DFT results

crystal, symmetry, system, theory, result
Li2ThBr6, P-31m, -, r²SCAN+D3(BJ), computed smallest direct gap 4.469 eV
SnTeS4, Pmn2_1, "sheet, 1 layer", HSE06+D3(BJ), computed smallest direct gap 1.649 eV; hole mass (harmonic mean over directions) 0.479 m_e
BaCuSbSe3, P2_1/m, "(0 1 0)-oriented surface, 4.1 Å film", DFT-HSE06, computed smallest direct gap 2.451 eV
Na3NbSe4, I-43m, "(0 0 1)-oriented surface, 11.0 Å film", AM05, computed smallest direct gap 1.433 eV
BaV2O6, P21/c, "(010) surface, 10.6 Å film", LDA+U, computed smallest direct gap 2.225 eV
YAl3O6, C2/c, "(1 0 0)-oriented surface, 9.6 Å film", HSE12s, computed smallest direct gap 4.358 eV
LiCdPSe4, I-4, "(100) surface, 12.4 Å film", DFT-HSE06, computed smallest direct gap 2.996 eV
LiSnBr3, P21/m, "(010) surface, 4.3 Å film", HISS, computed smallest direct gap 4.577 eV
Ca2Nb2O7, C2/m, -, DFT-HSE06, computed smallest direct gap 5.880 eV
Al4P3As, P3m1, -, GW (G0W0 from PBEsol), computed smallest direct gap 2.724 eV
BaSr4O5, C2/m, "(0 1 0)-oriented surface, 3.7 Å film", DFT-HSE06, computed smallest direct gap 2.942 eV
Mg2Al2Se5, P-3m1, "sheet, 1 layer", evGW0@PBEsol, computed smallest direct gap 3.264 eV